Computed values

With r²SCAN, we obtain for orthorhombic Cs2Rb2NaLi3S4 [Fmm2, No. 42] a mean electron mass of 0.34 electron masses.